DFT results

HSE06 on r2SCAN geometries run on low-density non-crystalline InGaZnO₄ (mass density 5.53 g/cm³), Zn atom (bonded to 4 O; 3.26 Å from the defect) at an O vacancy (charge 0; the missing O was bonded to 2 In and 1 Ga; nearest metals Ga at 1.8 Å, In at 1.8 Å, In at 2.7 Å, Ga at 2.9 Å and Zn at 3.3 Å) (remark: such values missed their lab check; a learned potential made the glass) finished: ⁶⁷Zn quadrupole coupling C_Q (eQV_zz/h) = 22.0 MHz